DFT results

NdS$_4$Tl$_5$(0 0 1) surface (No. 12) | r2SCAN (remark: 4f levels left out) | ionization potential 4.57 eV
Ba2P2Se6 (P21/c) | r2SCAN | electronic permittivity by r2SCAN 5.41